Computed values

GGA-PBEsol run on Co7 Fe1 [Pmmm] finished: net spin moment = 1.71 μB/atom